Simulation summary

Calculations on GaAl$_3$NAs$_3$ (space group R3m) with r2SCAN yield a volume of 19.8 Å³ per atom.
With r2SCAN, we obtain for Mg3Hf2TiIr3Ga3 (space group Imm2) (+3.6% biaxial strain in the (001) plane) a lattice constant a of 4.625 Å, a lattice constant b of 13.86 Å, a lattice constant c of 6.036 Å, a density of 10.84 g/cm³, a mean distance to the nearest neighbour of 2.711 Å and a shortest distance from Mg to its first shell of neighbours of 2.658 Å.